compound & space group & functional & mean distance from Zn to its 14 nearest neighbours [Å] & mean distance from Mg to its 14 nearest neighbours [Å] \\
\hline
Ga2Mg3Y6Zn & No. 8 & r2SCAN meta-GGA & 3.388 & 3.388 \\